Calculated properties

Ba2InSbS5 (Pnma) by r2SCAN+rVV10 -> bulk modulus 33 GPa
MgI₂·2H₂O (C2/m) by diffusion Monte Carlo on cohesion (with LDA's fixed nodes, against r2SCAN+rVV10) -> correction by diffusion Monte Carlo to the cohesive energy -0.06 eV per atom
Hf2ZrN4 (Cmcm) by r2SCAN+rVV10 -> net moment 0.00 μB/atom
Sr₃As₂O₆ (P-1) by DFT (r2SCAN) -> volume 16.3 Å³/atom